Simulation summary

Crystal & Space group & Case & Theory & Result \\
\hline
TaNiCo & P63/mmc & keeping the TaIrCo lattice & HSE06 & theoretical Eg 0.00 eV \\
B2PSb & R3m & (11-20) plane strained biaxially by +1.5% & r2SCAN50 & theoretical Eg^dir 4.187 eV \\
Mg5CdZn2O8 & P4/mmm & pressurized to 5 GPa & HSE06 & theoretical Eg^dir 4.456 eV \\
AlB5N6 & P3m1 & at 2.5 GPa & r2SCAN & lattice parameter along the a axis 2.638 Å; unit-cell parameter c 13.12 Å; ρ_calc 3.467 g cm⁻³; ⟨dNN⟩ 1.572 Å; minimum first-shell distance around B 1.526 Å; first-shell B bond distance (max.) 1.614 Å \\